[binary-encounter-Bethe (BEB) theory on G0W0 levels//ωB97X-D3(BJ)] gaseous MoCp(allyl)(CO)2, name: (allyl)dicarbonyl(cyclopentadienyl)molybdenum (remark: not checked against measurements): electron-impact ionization rate coefficient (Maxwellian electrons, kT = 2 eV) = 1.7e-15 m³/s, electron-impact ionization rate coefficient (Maxwellian electrons, kT = 3 eV) = 1e-14 m³/s, electron-impact ionization rate coefficient (Maxwellian electrons, kT = 5 eV) = 5.2e-14 m³/s, electron-impact ionization rate coefficient (Maxwellian electrons, kT = 10 eV) = 2.4e-13 m³/s
[binary-encounter-Bethe (BEB) theory on G0W0 levels//ωB97X-D3(BJ)] gaseous InCl2(NHtBu), name: (tert-butylamido)dichloroindium (remark: not checked against measurements): electron-impact ionization rate coefficient (Maxwellian electrons, kT = 2 eV) = 4.9e-16 m³/s, electron-impact ionization rate coefficient (Maxwellian electrons, kT = 3 eV) = 4.4e-15 m³/s, electron-impact ionization rate coefficient (Maxwellian electrons, kT = 5 eV) = 3.1e-14 m³/s, electron-impact ionization rate coefficient (Maxwellian electrons, kT = 10 eV) = 1.7e-13 m³/s
[binary-encounter-Bethe (BEB) theory on G0W0 levels//ωB97X-D3(BJ)] gaseous TaF2(OH), name: difluoro(hydroxo)tantalum (remark: not checked against measurements): electron-impact ionization rate coefficient (Maxwellian electrons, kT = 2 eV) = 8.7e-16 m³/s, electron-impact ionization rate coefficient (Maxwellian electrons, kT = 3 eV) = 4.1e-15 m³/s, electron-impact ionization rate coefficient (Maxwellian electrons, kT = 5 eV) = 1.7e-14 m³/s, electron-impact ionization rate coefficient (Maxwellian electrons, kT = 10 eV) = 7.1e-14 m³/s
[binary-encounter-Bethe (BEB) theory on Hartree-Fock orbitals with an ωB97M-V threshold] gaseous ReBr5, name: rhenium pentabromide (remark: not checked against measurements; its ionization threshold is unsure): electron-impact ionization rate coefficient (Maxwellian electrons, kT = 2 eV) = 6.8e-16 m³/s, electron-impact ionization rate coefficient (Maxwellian electrons, kT = 3 eV) = 5.6e-15 m³/s
[binary-encounter-Bethe (BEB) theory on G0W0 levels//ωB97X-D3(BJ)] gaseous InH, name: indium monohydride (remark: not checked against measurements): electron-impact ionization rate coefficient (Maxwellian electrons, kT = 2 eV) = 6.7e-16 m³/s, electron-impact ionization rate coefficient (Maxwellian electrons, kT = 3 eV) = 3.4e-15 m³/s, electron-impact ionization rate coefficient (Maxwellian electrons, kT = 5 eV) = 1.5e-14 m³/s, electron-impact ionization rate coefficient (Maxwellian electrons, kT = 10 eV) = 5.4e-14 m³/s
[binary-encounter-Bethe (BEB) theory on G0W0 levels//ωB97X-D3(BJ)] gaseous GeH(CF3), name: hydrido(trifluoromethyl)germanium (remark: not checked against measurements): electron-impact ionization rate coefficient (Maxwellian electrons, kT = 2 eV) = 1.6e-16 m³/s, electron-impact ionization rate coefficient (Maxwellian electrons, kT = 3 eV) = 1.3e-15 m³/s, electron-impact ionization rate coefficient (Maxwellian electrons, kT = 5 eV) = 9.1e-15 m³/s, electron-impact ionization rate coefficient (Maxwellian electrons, kT = 10 eV) = 5.1e-14 m³/s
[binary-encounter-Bethe (BEB) theory on G0W0 levels//ωB97X-D3(BJ)] gaseous HNCO, name: isocyanic acid (remark: not checked against measurements): electron-impact ionization rate coefficient (Maxwellian electrons, kT = 2 eV) = 4.8e-17 m³/s, electron-impact ionization rate coefficient (Maxwellian electrons, kT = 3 eV) = 5.2e-16 m³/s, electron-impact ionization rate coefficient (Maxwellian electrons, kT = 5 eV) = 4.3e-15 m³/s, electron-impact ionization rate coefficient (Maxwellian electrons, kT = 10 eV) = 2.7e-14 m³/s
[binary-encounter-Bethe (BEB) theory on G0W0 levels//ωB97X-D3(BJ)] gaseous MgH(OMe), name: hydrido(methoxo)magnesium (remark: not checked against measurements): electron-impact ionization rate coefficient (Maxwellian electrons, kT = 2 eV) = 3.1e-16 m³/s, electron-impact ionization rate coefficient (Maxwellian electrons, kT = 3 eV) = 2.3e-15 m³/s, electron-impact ionization rate coefficient (Maxwellian electrons, kT = 5 eV) = 1.4e-14 m³/s, electron-impact ionization rate coefficient (Maxwellian electrons, kT = 10 eV) = 6.6e-14 m³/s